DFT results

According to rev-vdW-DF2, the reaction Ru(dmbd)* → Ru(CH3C(CH)C(CH2)CH3)* + H* on Ru(10-11) (dmbd: 2,3-dimethylbutadiene) (remark: this method puts whole depositions too far uphill) has a reaction energy with each species adsorbed separately of -0.38 eV.
According to rev-vdW-DF2, the reaction Mo(PF)F2* → Mo(PF)F* + F* on Mo(110) (remark: this method puts whole depositions too far uphill) has a reaction energy with each species adsorbed separately of -0.27 eV.